LDA predicts that the (010) surface of orthorhombic Pd3P (Pnma) (11.1 Å thin film) has an average DOS within approximately ±0.2 eV of the Fermi level of 0.349 states/eV per atom.

PBE gives orthorhombic Ni2Pt (Immm) an average DOS within approximately ±0.2 eV of the Fermi level of 1.464 states/eV per atom, an average Fermi velocity of 2.727 10⁵ m/s, a spin polarization ratio near the Fermi energy of -68.94 % and a largest local spin magnetic moment μ_spin of 0.688 μ_B.